* tetragonal TlPaO4 (P4/nbm, no. 125): r2SCAN net spin moment 0.0 μ_B/atom
* trigonal PbGe2Se2 (P-3m1, no. 164): r²SCAN+rVV10 volume 28 Å³/atom